When the reaction OH* + Si(nBu)(OH)3 → C4H11O3Si* + H2O (Si(nBu)(OH)3 = butyltrihydroxysilane) on amorphous SiO2 surface with an OH density of 4.1 nm⁻² (A = 1.45 nm², P = 10 Pa) is calculated with transition-state theory on r2SCAN+rVV10 (remark: this method missed its lab check on sticking probabilities; a higher saddle may lie on the way; one patch of a glass that a learned potential made; the adsorbed and transition states count from slightly different forms of the surface; the reference surface relaxed to a lower form; the slab has a lower form), the log10 of the net turnover frequency in s⁻¹ at 150 °C, neglecting competing reactions is -3.1, the log10 of the net turnover frequency in s⁻¹ at 250 °C, neglecting competing reactions is -3.3, the log10 of the net turnover frequency in s⁻¹ at 350 °C, neglecting competing reactions is -3.4 and the log10 of the net turnover frequency in s⁻¹ at 450 °C, neglecting competing reactions is -3.6.
When the reaction [C4H9S]* + RuCpEt(CO)2 → [C4H9S]Ru(C5H5)Et(CO)* + CO (RuCpEt(CO)2 = dicarbonyl(cyclopentadienyl)(ethyl)ruthenium) at a full inhibitor layer of butanethiol (bound by BuSH → C4H9S* + ½ H2; 5.6 per nm²) on bare TiN(100) (1.78 nm² cell, gas at 10 Pa) is calculated with transition-state theory on optB88-vdW//r2SCAN+rVV10 (remark: not checked against measurements; from a constrained structure, not a true saddle; the reference layer relaxed to a lower form; with estimated vibrations), the log10 of the reactive sticking probability at 250 °C is -53.7.